Simulation summary

Si–Cl bond scission in SiCl(OH)2-Cl by F⁻(aq), 1 M etchant, 3 more waters treated explicitly, associative channel / ωB97M-V/C-PCM//B3LYP-D4 (remark: this method missed its lab check) / effective activation Gibbs energy at 25 °C (maximum rise above the lowest preceding minimum, reactants included) 26.8 kJ mol⁻¹ / base-10 logarithm of the per-bond Eyring rate in s⁻¹ at 25 °C and an etchant concentration of 1 mol L⁻¹ 8.1
the aqueous cleavage of the Si-F bond of SiF3-F by NH3, 3 further explicit waters, etchant at 1 mol/L, an alternative to the lowest path found, associative path / ωB97M-V/SMD//B3LYP-D4 (remark: this method missed its lab check; rough, as a constrained structure stands in for a saddle) / effective activation Gibbs energy at 25 °C (maximum rise above the lowest preceding minimum, reactants included) 75.8 kJ mol⁻¹
the aqueous cleavage of the Si-N bond of Si(NHSiH3)(OSiH3)(OH)-NHSiH3 (a cluster model of silicon oxynitride) by water, 3 further explicit waters, in pure water, an alternative to the lowest path found, associative path / ωB97M-V/SMD//B3LYP-D4 (remark: this method missed its lab check; ωB97M-V's Si-N barriers are far below those from measured etch rates) / effective activation Gibbs energy at 25 °C (maximum rise above the lowest preceding minimum, reactants included) 86.7 kJ mol⁻¹
scission of the Si–O bond in the borosilicate glass model cluster Si(OH)3-OB(OH)2 by aqueous HF2⁻, 1 M etchant, 3 more waters treated explicitly, associative channel, distinct from the lowest-lying path found / r2SCAN-D4/SMD//B3LYP-D4 (remark: this method missed its lab check) / effective activation Gibbs energy at 25 °C (maximum rise above the lowest preceding minimum, reactants included) 32.0 kJ mol⁻¹
HF2⁻-induced splitting of SiF3-SnH3 (SiGeSn model cluster) at its Si–Sn bond under aqueous conditions, 1 M etchant, 3 more waters treated explicitly, associative channel, distinct from the lowest-lying path found / LC-ωPBE-D3(BJ)/SMD//B3LYP-D4 (remark: this method missed its lab check; rough, as a constrained structure stands in for a saddle) / effective activation Gibbs energy at 25 °C (maximum rise above the lowest preceding minimum, reactants included) 37.7 kJ mol⁻¹
oxidative attack of H2O2 on the Ge–Si bond of the Ge(OH)2F–SiH3 cluster model of SiGe in water, 3 additional explicit water molecules, 1 M etchant, stepwise oxidation / PBE0-D3(BJ)/SMD//B3LYP-D4 (remark: this method missed its lab check; ωB97M-V's barriers for Ge and SiGe are far above those from measured etch rates) / effective activation Gibbs energy at 25 °C (maximum rise above the lowest preceding minimum, reactants included) 72.9 kJ mol⁻¹ / base-10 logarithm of the per-bond Eyring rate in s⁻¹ at 25 °C and an etchant concentration of 1 mol L⁻¹ 0.0
aqueous cleavage of the Si-O bond of Si(OH)-O at a corner of the cube Si8O12, whose other corners bear H (a cluster model of SiO2) by OH⁻, 1 M etchant, 3 more waters treated explicitly, associative channel / r2SCAN-D4/SMD//B3LYP-D4 (remark: this method missed its lab check) / effective activation Gibbs energy at 25 °C (maximum rise above the lowest preceding minimum, reactants included) 67.8 kJ mol⁻¹ / base-10 logarithm of the per-bond Eyring rate in s⁻¹ at 25 °C and an etchant concentration of 1 mol L⁻¹ 0.9
the aqueous cleavage of the Si-N bond of SiF3-N(SiH3)2 (a cluster model of silicon nitride) by F⁻ with NH4⁺, 3 further explicit waters, etchant at 1 mol/L, its parts already together, associative path / PBE0-D3(BJ)/SMD//B3LYP-D4 (remark: this method missed its lab check; ωB97M-V's Si-N barriers are far below those from measured etch rates) / effective activation Gibbs energy at 25 °C (maximum rise above the lowest preceding minimum, reactants included) 38.6 kJ mol⁻¹ / log10 of the per-bond transition state theory rate in s⁻¹ at 25 °C with 1 M preformed etchant complex 6.0
aqueous Si(OH)3-OSiH3 + HF reaction (Si–O cleavage, SiO2 cluster model), 1 further explicit water, etchant at 1 mol/L, associative path / ωB97M-V/SMD//B3LYP-D4 (remark: this method missed its lab check) / effective activation Gibbs energy at 25 °C (maximum rise above the lowest preceding minimum, reactants included) 73.0 kJ mol⁻¹ / base-10 logarithm of the per-bond Eyring rate in s⁻¹ at 25 °C and an etchant concentration of 1 mol L⁻¹ 0.0 / log10 k_Eyring (second order, per bond, k in L mol⁻¹ s⁻¹, dilute limit, 25 °C) 0.0
Si–O bond-breaking reaction of the SiO2 model cluster SiF3-OSi(OH)3 with HF and HCl in water, 3 additional explicit water molecules, 1 M preassociated etchant, associative pathway / ωB97M-V/SMD//B3LYP-D4 (remark: this method missed its lab check) / effective activation Gibbs energy at 25 °C (maximum rise above the lowest preceding minimum, reactants included) 27.9 kJ mol⁻¹ / log10 of the per-bond transition state theory rate in s⁻¹ at 25 °C with 1 M preformed etchant complex 7.9
the aqueous cleavage of the Ge-H bond of Ge(SiH3)3-H (a cluster model of SiGe) by OH⁻, 3 further explicit waters, etchant at 1 mol/L, direct path with no adduct / ωB97M-V/SMD//B3LYP-D4 (remark: this method missed its lab check; ωB97M-V's barriers for Ge and SiGe are far above those from measured etch rates) / effective activation Gibbs energy at 25 °C (maximum rise above the lowest preceding minimum, reactants included) 125.5 kJ mol⁻¹ / base-10 logarithm of the per-bond Eyring rate in s⁻¹ at 25 °C and an etchant concentration of 1 mol L⁻¹ -9.2 / log10 k_Eyring (second order, per bond, k in L mol⁻¹ s⁻¹, dilute limit, 25 °C) -9.2
Ga-P bond oxidation by H2O2 + H3O⁺ (aqueous, Ga(OH)2(H2O)-PH2 cluster as a model for GaP), stepwise oxidation by 1 molar preassociated etchant with 3 added explicit waters / PBE0-D3(BJ)/SMD//B3LYP-D4 (remark: this method missed its lab check; the metal has fewer neighbors than in many solids, so may react far more easily than its film; the metal may hold too few waters; ωB97M-V's barriers on metals are below measured ones) / effective activation Gibbs energy at 25 °C (maximum rise above the lowest preceding minimum, reactants included) 89.3 kJ mol⁻¹ / log10 of the per-bond transition state theory rate in s⁻¹ at 25 °C with 1 M preformed etchant complex -2.9